Computed values

When Fe in place of Ti paired with a vacancy of O at the head-to-tail 90° domain wall on (101) in tetragonal PbTiO3 (charge +1, defect at (0.5, 0.5, 0.5) and (0, 0.5, 0.5) of the non-polar parent's cell, one defect per 89 Å² of wall) is calculated with PBEsol on r²SCAN+rVV10 geometries (remark: not checked against measurements; the periodic cell distorts the wall's potential step; uncorrected for its images' field, which can attract the wall; a lower bound), the largest overall uphill energy for the domain wall to get past the defect, easier of the two directions is 0.148 eV and the largest overall uphill energy for the domain wall to get past the defect, harder of the two directions is 0.265 eV.
We ran HSE06 on r²SCAN+rVV10 geometries on a complex of one aluminum vacancy and one oxygen atom substituting for nitrogen at the (21-30)-oriented 180° domain wall of wurtzite AlN (IDB* wall with one kink per 2.5 unit cells, moving by kink propagation, q = -2, defect sites (0.333, 0.667, 0) and (0.333, 0.667, -0.5) in the non-polar parent cell, wall area per defect 82 Å²) (remark: not checked against measurements; the defect partly reverses its neighbours; a well on the path isn't counted; uncorrected for its images' field, which can attract the wall) and found that its largest overall uphill energy for the domain wall to get past the defect, easier of the two directions is 1.413 eV and its largest overall uphill energy for the domain wall to get past the defect, harder of the two directions is 2.128 eV.
When substitutional lanthanum at the Hf site in the 180° polarization domain wall lying on (110) in Pca2_1 Hf₀.₅Zr₀.₅O₂ (with the tetragonal pattern reversed and the polar layers in register, cations ordered in planes that alternate along c, charge -1, defect at (0, 0, 0) of the non-polar parent's cell, one defect per 74 Å² of wall, wall moving with oxygen crossing the cation plane) is calculated with r²SCAN+rVV10 (remark: not checked against measurements; the wall slides freely from some places; depends on the cell's width; uncorrected for its images' field, which can attract the wall), the largest overall uphill energy for the domain wall to get past the defect, easier of the two directions is 0.415 eV and the largest overall uphill energy for the domain wall to get past the defect, harder of the two directions is 0.470 eV.
We ran r²SCAN on r²SCAN+rVV10 geometries on substitutional hydrogen at the O site in the 180° polarization domain wall lying on (100) in Pca2_1 HfO₂ (with the tetragonal pattern reversed and the polar layers in register, charge +1, defect at (0.25, 0.75, 0.25) of the non-polar parent's cell, 3-fold O site, one defect per 51 Å² of wall, wall moving with oxygen crossing the cation plane) (remark: not checked against measurements; the wall slides freely from some places; uncorrected for its images' field, which can attract the wall) and found that its largest overall uphill energy for the domain wall to get past the defect, easier of the two directions is 0.537 eV and its largest overall uphill energy for the domain wall to get past the defect, harder of the two directions is 0.544 eV.
We ran HSE06 on r²SCAN+rVV10 geometries on an O vacancy at the 180° domain wall on (100) in polar orthorhombic (Pca2₁) ZrO₂ (same tetragonal distortion in both domains, no polar-layer offset, q = 0, defect at nonpolar parent coordinates (0.25, 0.75, 0.25), 3-coordinate O site, 51 Å² of DW per defect, DW motion without O leaving its cation tetrahedron) (remark: not checked against measurements; the wall slides freely from some places; the fixed cell favours places midway through a step; depends on the cell's width) and found that its largest overall uphill energy for the domain wall to get past the defect, easier of the two directions is 0.338 eV and its largest overall uphill energy for the domain wall to get past the defect, harder of the two directions is 0.343 eV.
When tetragonal PbTiO₃ with Al replacing Ti at a head-to-tail 90° (101) domain wall (-1 charge state, defect on the (0.5, 0.5, 0.5) site of the nonpolar parent phase's unit cell, one defect for every 89 Å² of wall) is calculated with PBEsol on r²SCAN+rVV10 geometries (remark: not checked against measurements; the periodic cell distorts the wall's potential step; uncorrected for its images' field, which can attract the wall; a lower bound), the largest overall uphill energy for the domain wall to get past the defect, easier of the two directions is 0.150 eV and the largest overall uphill energy for the domain wall to get past the defect, harder of the two directions is 0.152 eV.
When a substitutional Mg–Hf pair on Al sites at the 180° (10-10) domain wall of wurtzite AlN (IDB* (zigzag) domain wall, total defect charge q = 0, defect at x, y, z = (0.333, 0.667, 0) and (-0.667, -0.333, 0) in the non-polar parent phase cell, one per 93 Å² of wall area, no bowing or kinks during wall motion) is calculated with HSE06 on r²SCAN+rVV10 geometries (remark: not checked against measurements), the largest overall uphill energy for the domain wall to get past the defect, easier of the two directions is 3.217 eV, the largest overall uphill energy for the domain wall to get past the defect, harder of the two directions is 3.286 eV and the intrinsic domain-wall motion barrier (no defect) for the same wall area is 3.071 eV.
When paired La_Hf and V_O at the 180° DW on (100) in o-HfO₂ (Pca2_1) (wall without tetragonal-mode reversal or polar-layer shift, moving with O kept inside its metal tetrahedron, one q = +1 complex per 51 Å² of wall, located at (0, 0, 0) and (0.25, -0.25, -0.25) in the non-polar parent cell, 3-fold O site) is calculated with r²SCAN on r²SCAN+rVV10 geometries (remark: not checked against measurements; the wall slides freely from some places; the fixed cell favours places midway through a step; depends on the cell's width; uncorrected for its images' field, which can attract the wall), the largest overall uphill energy for the domain wall to get past the defect, easier of the two directions is 0.440 eV and the largest overall uphill energy for the domain wall to get past the defect, harder of the two directions is 1.312 eV.
When Y in place of Hf paired with a vacancy of O at the 180° domain wall on (010) in polar orthorhombic (Pca21) HfO2 (with the tetragonal pattern kept and the polar layers in register, charge +1, defect at (0, 0, 0) and (-0.25, -0.25, 0.25) of the non-polar parent's cell, 3-fold O site, one defect per 53 Å² of wall, wall moving with oxygen staying in its cation tetrahedron) is calculated with LDA on r²SCAN+rVV10 geometries (remark: not checked against measurements; the wall slides freely from some places; only estimated from the clean wall's barrier; uncorrected for its images' field, which can attract the wall), the largest overall uphill energy for the domain wall to get past the defect, easier of the two directions is 1.520 eV and the largest overall uphill energy for the domain wall to get past the defect, harder of the two directions is 1.618 eV.
When paired Y_Zr and V_O at the 180° DW on (100) in o-ZrO₂ (Pca2_1) (wall without tetragonal-mode reversal or polar-layer shift, moving with O kept inside its metal tetrahedron, one q = +1 complex per 51 Å² of wall, located at (0, 0, 0) and (0.25, -0.25, 0.25) in the non-polar parent cell, 3-fold O site) is calculated with LDA on r²SCAN+rVV10 geometries (remark: not checked against measurements; the defect changes its form as the wall passes; a layer can be half reversed, so the wall's places are only nominal; the wall slides freely from some places; the fixed cell favours places midway through a step; depends on the cell's width; uncorrected for its images' field, which can attract the wall), the largest overall uphill energy for the domain wall to get past the defect, easier of the two directions is 0.644 eV and the largest overall uphill energy for the domain wall to get past the defect, harder of the two directions is 0.779 eV.
When Al in place of Hf paired with a vacancy of O at the 180° domain wall on (010) in polar orthorhombic (Pca21) HfO2 (with the tetragonal pattern kept and the polar layers in register, charge +1, defect at (0, 0, 0) and (-0.25, -0.25, 0.25) of the non-polar parent's cell, 3-fold O site, one defect per 53 Å² of wall, wall moving with oxygen staying in its cation tetrahedron) is calculated with HSE06 on r²SCAN+rVV10 geometries (remark: not checked against measurements; the wall slides freely from some places; uncorrected for its images' field, which can attract the wall), the largest overall uphill energy for the domain wall to get past the defect, easier of the two directions is 1.313 eV and the largest overall uphill energy for the domain wall to get past the defect, harder of the two directions is 1.497 eV.
We ran LDA on r²SCAN+rVV10 geometries on an Sc_Al + V_N complex at the (10-10)-plane 180° domain wall in wurtzite AlN (IDB* (zigzag) domain wall, total defect charge q = +1, defect at x, y, z = (0.333, 0.667, 0) and (-0.333, 0.333, 0) in the non-polar parent phase cell, one per 93 Å² of wall area, no bowing or kinks during wall motion) (remark: not checked against measurements; uncorrected for its images' field, which can attract the wall) and found that its largest overall uphill energy for the domain wall to get past the defect, easier of the two directions is 3.288 eV and its largest overall uphill energy for the domain wall to get past the defect, harder of the two directions is 3.321 eV.
When Mg in place of Ti paired with a vacancy of O at the head-to-tail 90° domain wall on (101) in tetragonal PbTiO3 (charge 0, defect at (0.5, 0.5, 0.5) and (0.5, 0.5, 0) of the non-polar parent's cell, one defect per 89 Å² of wall) is calculated with r²SCAN on r²SCAN+rVV10 geometries (remark: not checked against measurements; a lower bound), the largest overall uphill energy for the domain wall to get past the defect, easier of the two directions is 0.387 eV, the largest overall uphill energy for the domain wall to get past the defect, harder of the two directions is 0.492 eV and the intrinsic domain-wall motion barrier (no defect) for the same wall area is 0.047 eV.
When an O vacancy at the 180° domain wall on (010) in polar orthorhombic (Pca2₁) Hf₀.₅Zr₀.₅O₂ (DW with no tetragonal-mode reversal or polar-layer shift, alternating (001) cation planes, charge state +1, 3-coordinate O site at (0.25, 0.75, 0.25) of the nonpolar parent, 53 Å² of DW per defect, DW migration with O kept inside its cation tetrahedron) is calculated with HSE06 on r²SCAN+rVV10 geometries (remark: not checked against measurements; the wall slides freely from some places; uncorrected for its images' field, which can attract the wall), the largest overall uphill energy for the domain wall to get past the defect, easier of the two directions is 0.255 eV and the largest overall uphill energy for the domain wall to get past the defect, harder of the two directions is 0.281 eV.
We ran PBEsol on r²SCAN+rVV10 geometries on substitutional silicon at the Zr site in the 180° polarization domain wall lying on (100) in Pca2_1 ZrO₂ (with the tetragonal pattern reversed and the polar layers in register, charge 0, defect at (0, 0, 0) of the non-polar parent's cell, one defect per 51 Å² of wall, wall moving with oxygen crossing the cation plane) (remark: not checked against measurements; the defect partly reverses its neighbours; the wall slides freely from some places; a well on the path isn't counted) and found that its largest overall uphill energy for the domain wall to get past the defect, easier of the two directions is 0.666 eV and its largest overall uphill energy for the domain wall to get past the defect, harder of the two directions is 0.692 eV.
We ran r²SCAN+rVV10 on substitutional titanium at the Hf site in the 180° polarization domain wall lying on (100) in Pca2_1 Hf₀.₅Zr₀.₅O₂ (with the tetragonal pattern reversed and the polar layers in register, cations ordered in planes that alternate along c, charge 0, defect at (0, 0, 0) of the non-polar parent's cell, one defect per 51 Å² of wall, wall moving with oxygen crossing the cation plane) (remark: not checked against measurements; the wall slides freely from some places) and found that its largest overall uphill energy for the domain wall to get past the defect, easier of the two directions is 0.233 eV and its largest overall uphill energy for the domain wall to get past the defect, harder of the two directions is 0.250 eV.
We ran PBEsol on r²SCAN+rVV10 geometries on a substitutional Mg–Hf pair on Ga sites at the 180° (10-10) domain wall of wurtzite GaN (IDB* (zigzag) domain wall, total defect charge q = 0, defect at x, y, z = (0.333, 0.667, 0) and (-0.333, 0.333, -0.5) in the non-polar parent phase cell, one per 99 Å² of wall area, no bowing or kinks during wall motion) (remark: not checked against measurements) and found that its largest overall uphill energy for the domain wall to get past the defect, easier of the two directions is 3.409 eV, its largest overall uphill energy for the domain wall to get past the defect, harder of the two directions is 3.448 eV and its intrinsic domain-wall motion barrier (no defect) for the same wall area is 3.305 eV.
When an O vacancy at the 180° domain wall on (100) in polar orthorhombic (Pca2₁) HfO₂ (with the tetragonal pattern reversed and the polar layers in register, charge 0, defect at (0.25, 0.75, 0.25) of the non-polar parent's cell, 3-fold O site, one defect per 51 Å² of wall, wall moving with oxygen crossing the cation plane) is calculated with r²SCAN on r²SCAN+rVV10 geometries (remark: not checked against measurements; the wall slides freely from some places), the largest overall uphill energy for the domain wall to get past the defect, easier of the two directions is 0.428 eV and the largest overall uphill energy for the domain wall to get past the defect, harder of the two directions is 0.453 eV.
When substitutional magnesium at the Hf site in the 180° polarization domain wall lying on (010) in Pca2_1 Hf₀.₅Zr₀.₅O₂ (wall preserving the tetragonal pattern and polar-layer registry, alternating cation layers stacked along c, defect of charge -2 at (0, 0, 0) in the nonpolar parent cell, one per 53 Å² of wall, oxygen shifting only within its metal tetrahedron as the wall advances) is calculated with PBEsol on r²SCAN+rVV10 geometries (remark: not checked against measurements; the wall slides freely from some places; uncorrected for its images' field, which can attract the wall), the largest overall uphill energy for the domain wall to get past the defect, easier of the two directions is 0.370 eV and the largest overall uphill energy for the domain wall to get past the defect, harder of the two directions is 0.375 eV.
We ran LDA on r²SCAN+rVV10 geometries on substitutional Si on the Hf site at the 90° head-to-tail (011) domain wall of orthorhombic Pca2_1 Hf₀.₅Zr₀.₅O₂ (a twin that exchanges b and c, by the operation (a,c,b), cations ordered in planes that alternate along a, charge 0, defect at (0, 0, 0) of the non-polar parent's cell, one defect per 75 Å² of wall, wall moving with oxygen staying in its cation tetrahedron) (remark: not checked against measurements; the wall slides freely from some places; only estimated from the clean wall's barrier) and found that its largest overall uphill energy for the domain wall to get past the defect, easier of the two directions is 0.463 eV and its largest overall uphill energy for the domain wall to get past the defect, harder of the two directions is 0.465 eV.
We ran r²SCAN on r²SCAN+rVV10 geometries on paired Sc_Al and O_N substituents at the 180° DW on (11-20) in wz-AlN (armchair inversion domain wall kept flat as it moves, net defect charge +1, positions (0.333, 0.667, 0) and (-0.333, 0.333, 0) in the non-polar parent unit cell, 107 Å² of wall per defect pair) (remark: not checked against measurements; uncorrected for its images' field, which can attract the wall) and found that its largest overall uphill energy for the domain wall to get past the defect, easier of the two directions is 2.200 eV and its largest overall uphill energy for the domain wall to get past the defect, harder of the two directions is 2.232 eV.
When an Sc_Ga–Sc_Ga complex at the 180° (21-30) DW in wurtzite-phase GaN (IDB* wall with one kink per 2.5 unit cells, moving by kink propagation, q = 0, defect sites (0.333, 0.667, 0) and (-0.333, 0.333, -0.5) in the non-polar parent cell, wall area per defect 87 Å²) is calculated with r²SCAN+rVV10 (remark: not checked against measurements), the largest overall uphill energy for the domain wall to get past the defect, easier of the two directions is 1.412 eV, the largest overall uphill energy for the domain wall to get past the defect, harder of the two directions is 1.415 eV and the intrinsic domain-wall motion barrier (no defect) for the same wall area is 1.138 eV.
We ran PBEsol on r²SCAN+rVV10 geometries on B in place of Al paired with Sc in place of Al at the 180° domain wall on (21-30) in wurtzite AlN (an IDB* with a kink every 2½ cells, whose step moves those kinks, charge 0, defect at (0.333, 0.667, 0) and (-0.667, -0.333, 0) of the non-polar parent's cell, one defect per 82 Å² of wall) (remark: not checked against measurements) and found that its largest overall uphill energy for the domain wall to get past the defect, easier of the two directions is 1.180 eV, its largest overall uphill energy for the domain wall to get past the defect, harder of the two directions is 1.180 eV and its intrinsic domain-wall motion barrier (no defect) for the same wall area is 0.940 eV.
When substitutional nitrogen at the O site in the 180° polarization domain wall lying on (010) in Pca2_1 Hf₀.₅Zr₀.₅O₂ (DW with no tetragonal-mode reversal or polar-layer shift, alternating (001) cation planes, charge state -1, 3-coordinate O site at (0.25, 0.75, 0.25) of the nonpolar parent, 53 Å² of DW per defect, DW migration with O kept inside its cation tetrahedron) is calculated with r²SCAN on r²SCAN+rVV10 geometries (remark: not checked against measurements; the wall slides freely from some places; uncorrected for its images' field, which can attract the wall), the largest overall uphill energy for the domain wall to get past the defect, easier of the two directions is 0.357 eV and the largest overall uphill energy for the domain wall to get past the defect, harder of the two directions is 0.384 eV.
When paired Mg_Al and O_N substituents at the 180° DW on (11-20) in wz-AlN (armchair inversion domain wall kept flat as it moves, net defect charge 0, positions (0.333, 0.667, 0) and (-0.333, 0.333, 0) in the non-polar parent unit cell, 107 Å² of wall per defect pair) is calculated with LDA on r²SCAN+rVV10 geometries (remark: not checked against measurements), the largest overall uphill energy for the domain wall to get past the defect, easier of the two directions is 2.059 eV, the largest overall uphill energy for the domain wall to get past the defect, harder of the two directions is 2.062 eV and the intrinsic domain-wall motion barrier (no defect) for the same wall area is 1.946 eV.
We ran LDA on r²SCAN+rVV10 geometries on Si in place of Hf at the 180° domain wall on (010) in polar orthorhombic (Pca21) HfO2 (with the tetragonal pattern kept and the polar layers in register, at -1% biaxial strain across the polar axis, charge 0, defect at (0, 0, 0) of the non-polar parent's cell, one defect per 53 Å² of wall, wall moving with oxygen staying in its cation tetrahedron) (remark: not checked against measurements; the wall slides freely from some places) and found that its largest overall uphill energy for the domain wall to get past the defect, easier of the two directions is 0.892 eV and its largest overall uphill energy for the domain wall to get past the defect, harder of the two directions is 0.933 eV.
When substitutional fluorine at the O site in the 180° polarization domain wall lying on (100) in Pca2_1 HfO₂ (with the tetragonal pattern reversed and the polar layers in register, charge +1, defect at (0.25, 0.75, 0.25) of the non-polar parent's cell, 3-fold O site, one defect per 51 Å² of wall, wall moving with oxygen crossing the cation plane) is calculated with PBEsol on r²SCAN+rVV10 geometries (remark: not checked against measurements; the wall slides freely from some places; uncorrected for its images' field, which can attract the wall), the largest overall uphill energy for the domain wall to get past the defect, easier of the two directions is 0.394 eV and the largest overall uphill energy for the domain wall to get past the defect, harder of the two directions is 0.396 eV.
We ran HSE06 on r²SCAN+rVV10 geometries on substitutional gadolinium at the Hf site in the 180° polarization domain wall lying on (010) in Pca2_1 Hf₀.₅Zr₀.₅O₂ (wall preserving the tetragonal pattern and polar-layer registry, alternating cation layers stacked along c, defect of charge -1 at (0, 0, 0) in the nonpolar parent cell, one per 53 Å² of wall, oxygen shifting only within its metal tetrahedron as the wall advances) (remark: not checked against measurements; uncorrected for its images' field, which can attract the wall) and found that its largest overall uphill energy for the domain wall to get past the defect, easier of the two directions is 0.298 eV and its largest overall uphill energy for the domain wall to get past the defect, harder of the two directions is 0.422 eV.
We ran PBEsol on r²SCAN+rVV10 geometries on tetragonal PbTiO₃ with Ta replacing Ti at a head-to-tail 90° (101) domain wall (+1 charge state, defect on the (0.5, 0.5, 0.5) site of the nonpolar parent phase's unit cell, one defect for every 89 Å² of wall) (remark: not checked against measurements; the periodic cell distorts the wall's potential step; uncorrected for its images' field, which can attract the wall; a lower bound) and found that its largest overall uphill energy for the domain wall to get past the defect, easier of the two directions is 0.128 eV and its largest overall uphill energy for the domain wall to get past the defect, harder of the two directions is 0.158 eV.